DFT results

When neutral Rh$_{\mathrm{i}}$ in YRh$_{2}$As$_{2}$ [P4/nmm, #129] (30-atom cell, from the pure elements) is calculated with r²SCAN+SOC (remark: doubtful: it includes the strain energy of another functional's geometry), the formation energy E$_{f}$ is 1.78 eV. We ran HSE03 on a sheet of Sn3TeSeS4 and found that its computed band gap is 1.51 eV.